Computed values

compound & symmetry & theory & result \\
\hline
Sr₅Cu₂O₈ & I4/mmm, #139 & DFT-r2SCAN & energy above the convex hull 36 meV/atom; cohesive energy 4.90 eV atom⁻¹; theoretical density 5.43 g/cc \\
Sr₂AuP & P2₁/m, #11 & r²SCAN+rVV10 & calculated E_gap 0.99 eV \\